Simulation summary

r²SCAN+rVV10 gives the AgYBaSe3 (0 1 1) surface (space group Cmcm, orthorhombic) an E_surf of 0.61 J m-2.
r2SCAN gives the La2SrO4 (1 0 0) surface (space group Fd-3m, cubic) (remark: may be polar) an E_surf of 1.12 J m-2.